Simulation summary

amorphous Al2O3 film surface with an areal OH density of 7.2/nm², reaction C6H12BO3* + H* → C6H13BO3 at a full inhibitor layer of pinacolborane (bound by HBpin + H* → BC6H12O2* + H2; 2.7 per nm²), supercell area of 1.11 nm² / r2SCAN+rVV10 (remark: one patch of a glass that a learned potential made; the slab has a lower form) / Bader charge of the reacting Al atom at the transition state: 2.59 e / Bader charge of the reacting H atom at the transition state: 0.67 e